| crystal | space group | method | result |
|---|---|---|---|
| Pt₉Ho₂Ge₃ | #15 | DFT-r2SCAN | Ho 5d PDOS per atom integrated over occupied states 2.1; occupied Ho 5d band centre relative to EF -3.66 eV; Pt 5d PDOS per atom integrated over occupied states 9.0; occupied Pt 5d band centre relative to EF -3.69 eV; Ge 4s PDOS per atom integrated over occupied states 1.4; occupied Ge 4s band centre relative to EF -10.06 eV |
| C₁₀H₈N₁₂O₂Zn₂ | #15 | r2SCAN+rVV10 | Zn 3d PDOS per atom integrated over occupied states 9.9; Zn 3d-band center vs. VBM (occupied states) -5.49 eV; C 2p PDOS per atom integrated over occupied states 2.5; C 2p-band center vs. VBM (occupied states) -5.63 eV; O 2p PDOS per atom integrated over occupied states 4.9; O 2p-band center vs. VBM (occupied states) -3.92 eV |
| SnInBiCl₆ | #163 | r2SCAN+rVV10 | Sn 5s PDOS per atom integrated over occupied states 2.0; Sn 5s-band center vs. VBM (occupied states) -5.12 eV; Sn 5p PDOS per atom integrated over occupied states 1.3; Cl 3p PDOS per atom integrated over occupied states 5.4; Cl 3p-band center vs. VBM (occupied states) -3.25 eV |
| C28H22Br4O4 | P-1 | r2SCAN+rVV10 | C 2p PDOS per atom integrated over occupied states 2.7; C 2p-band center vs. VBM (occupied states) -5.26 eV; H 1s PDOS per atom integrated over occupied states 0.6; H 1s-band center vs. VBM (occupied states) -5.69 eV; O 2p PDOS per atom integrated over occupied states 4.6; O 2p-band center vs. VBM (occupied states) -4.45 eV |
| Nb6CoSn2 | P-62m | DFT-r2SCAN | Sn 5p PDOS per atom integrated over occupied states 2.8; occupied Sn 5p band centre relative to EF -3.26 eV |
| Ca2Pt2Al3Sn | Cm | DFT-r2SCAN | Pt 5d PDOS per atom integrated over occupied states 9.1; occupied Pt 5d band centre relative to EF -4.00 eV; Al 3p PDOS per atom integrated over occupied states 2.4; occupied Al 3p band centre relative to EF -3.07 eV; Sn 5s PDOS per atom integrated over occupied states 1.5; occupied Sn 5s band centre relative to EF -7.65 eV |
| Ga₅In₄Zn | #5 | DFT-r2SCAN | Ga 4s PDOS per atom integrated over occupied states 1.2; occupied Ga 4s band centre relative to EF -5.86 eV; Ga 4p PDOS per atom integrated over occupied states 2.1; occupied Ga 4p band centre relative to EF -3.65 eV |
| Ni₄Sc₇Y₃ | #12 | DFT-r2SCAN | Y 4d PDOS per atom integrated over occupied states 2.2; occupied Y 4d band centre relative to EF -1.51 eV; Sc 3d PDOS per atom integrated over occupied states 1.9; occupied Sc 3d band centre relative to EF -1.32 eV; Ni 3d PDOS per atom integrated over occupied states 8.9; occupied Ni 3d band centre relative to EF -2.09 eV |